Calculations on K on Ta's site in amorphous TaN (mean over sites) with DFT (r2SCAN) (remark: not checked against measurements; a learned potential made the glass; other atoms move most in some hops; some hops don't start from their lowest state; only 1 site gave a value; sites were chosen for an easy hop of the host's atom) yield a migration barrier into a neighboring Ta vacancy of 0.06 eV.

Calculations on a Ga atom (with a share of the trapped electrons; neighbours O at 1.84, 1.84 and 1.94 Å; nearest metal In at 2.70 Å; 3.44 Å from the defect) at interstitial H (charge -1; as a hydroxyl; nearest metals In at 2.6 Å, In at 2.8 Å, Ga at 2.9 Å, Ga at 3.0 Å and Ga at 3.4 Å) in a-InGaO (In:Ga = 1:2) with DFT (r2SCAN) (remark: not checked against measurements; a learned potential made the glass; metals trap two of the electrons, and in HSE06 such forms are almost never as stable as charge +1; without the cell's charged background, about 0.2 eV higher per unit of positive charge; with the core hole its sign may differ) yield an initial-state chemical shift of the Ga 1s binding energy from its mean in the defect-free film of 0.02 eV and an initial-state Ga 1s core-level shift (CLS) from the same atom's binding energy in the pristine structure of 0.10 eV.

With hybrid DFT (HSE06), we obtain for a C dopant on an O site paired with a N dopant on an O site in α-quartz SiO2 (charge 0, spin 1/2, about C1 symmetry, nucleus: O with 2 Si at 1.61 to 1.62 Å, 2.75 Å from the atom with the most spin) a l = 1 component of the spin population in the atom's PAW sphere of 0.014 electrons.

Calculations on Cl on O's site in a stack of orthorhombic Hf0.5Zr0.5O2 between TiN(111) electrodes with 5.6 more O per nm² (1.5 Å from the electrode's outer plane at interface 1, at a site bonded to 2 Hf + 3 Ti, 6.3×10¹³ per cm²) with hybrid DFT (HSE06) (remark: one site in one model; run without spin) yield a number of electrons the electrode gains from the defect, from Bader analysis of 0.51 and a Bader effective charge of the Cl atom (negative = electrons gained) of -0.83 e.